DFT results

wurtzite GaN in P63mc, Be on Ga's site next to interstitial F, charge -1, spin 1/2, about Cs symmetry, nucleus: Ga with 4 N at 1.92 to 1.96 Å, 1.92 Å from the atom with the most spin, mean of 2 alike by HSE (remark: the isotropic part lacks core polarization) => smallest-magnitude principal value of the ⁶⁹Ga hyperfine tensor -49.0 MHz, middle principal value of A(⁶⁹Ga) by magnitude -51.4 MHz, gallium-69 hyperfine parameter along the principal axis of strongest coupling -52.5 MHz